Simulation summary

hydroxylated α-cristobalite SiO$_{2}$(101) (single silanols, 4.9 OH/nm²), band of the Si-O stretch of OH bonded to Si (the lower in wavenumber of 2 such; 2 modes per cell) at the reacting site after the step O-Ru(C5H5)(CO)2* + H2O → O-Ru(OH)(CO)2* + CpH (earlier: RuCpEt(CO)2 binds at O-H and loses Et as C2H6), in-plane cell area of 1.6 nm²
functional: r2SCAN+rVV10
remark: such values missed their lab check in r2SCAN+rVV10; the product may have lower forms
harmonic wavenumber of the band's lowest mode: 920 cm-1
harmonic wavenumber of the band's highest mode: 927 cm-1

InAlP$_{2}$ (P-4m2) with Se replacing 1.56% of the P atoms, i.e. 3.4×10²⁰ Se atoms per cm³, atomically ordered alloy, neutral dopants on a regular lattice, r2SCAN cell of the dopant-free crystal
functional: r2SCAN
remark: the same calculation in HSE06 missed its lab check
change from spin-orbit coupling in the optical effective mass (undoped host with as many electrons in rigid bands): 2 %

ZnEt2 adsorbed on hydroxylated tetragonal SrTiO3(001), SrO-ended, with 3.3 OH that bridge two Sr and 3.3 lattice OH per nm², coverage 0.83 per nm², intact
functional: r2SCAN+rVV10
remark: the real surface's reconstruction is left out; the surface is metastable, as it has a lower form; a bond of the surface opens
shortest bond from adsorbate C to surface Sr: 2.86 Å
shortest bond from adsorbate Zn to surface O: 2.04 Å
largest change in Zn-C bond length on adsorption: 0.115 Å

O interstitial near the amorphous ZrO$_{2}$/amorphous Al$_{2}$O$_{3}$ interface, 5.1 Å inside a-Al$_{2}$O$_{3}$ from interface 2, coordinated by 2 O (q = +2) or 3 Al (q = -2)
functional: HSE06
remark: one site in one model; the defect moves or rebonds away from this site
net spin moment (charge state -1): 1 μB
length of the O atom's shortest bond, to Al (charge state -1): 1.799 Å
intrinsic atomic orbital (IAO) charge of the O atom (charge state -1): -0.89 e
largest Hirshfeld spin of one atom, on O (charge state -1): 0.72 μB